MACE-MPA-0 (machine-learned potential) predicts that Hf2N2O (space group No. 12) has an E_f of -2.27 eV atom⁻¹.